Computed values

formula & space group & system & theory & remark & result \\
\hline
β-Si$_{3}$N$_{4}$ & - & Si-on-N antisite defect, at the N site with 3 Si neighbors (average distance 1.73 Å), spin moment 0 μB in the +1 charge state and 1 μB in the 0 charge state & HSE & one charge is never the lowest (negative U) & mass-weighted atomic displacement between the relaxed +1 and 0 charge states 3.51 amu^½ Å; maximum displacement of any atom between the q = +1 and q = 0 geometries 0.57 Å \\
monoclinic HfO2 & P21/c & Mg on Hf's site, net spin 0 μB at charge 0 and 1 μB at charge -1 & HISS & one charge is never the lowest (negative U) & mass-weighted atomic displacement between the relaxed 0 and -1 charge states 5.75 amu^½ Å; maximum displacement of any atom between the q = 0 and q = -1 geometries 0.84 Å \\
quartz (SiO$_{2}$) & P3$_{2}$21 & Y-for-Si substitution, M$_{tot}$ = 2 μ_B at q = +1, M$_{tot}$ = 1 μ_B at q = 0 & r²SCAN & it has rearranged away from the named sites; the same atoms are lower as another defect & mass-weighted atomic displacement between the relaxed +1 and 0 charge states 6.44 amu^½ Å; maximum displacement of any atom between the q = +1 and q = 0 geometries 0.50 Å \\
Si & - & pair made of a substitutional Al dopant and a substitutional Au dopant, M$_{tot}$ = 2 μ_B at q = 0, M$_{tot}$ = 1 μ_B at q = -1 & DD-r²SCAN & the spin is unsure & mass-weighted atomic displacement between the relaxed 0 and -1 charge states 2.22 amu^½ Å; maximum displacement of any atom between the q = 0 and q = -1 geometries 0.12 Å \\